Crystal & Symmetry & Case & Functional & Electron barrier height Φ_e from cubic SiC calculated with HSE06 [eV] & E_v(cubic SiC) − E_v at the HSE06 level [eV] & HSE06 barrier height min(Φ_e, Φ_h) from SiC (cubic) [eV] \\
\hline
SbO(PO4) & C2/c & (110) facet, against: SiC & band alignment (HSE06, as a correction to r2SCAN+rVV10) & -2.89 & 5.60 & -2.89 \\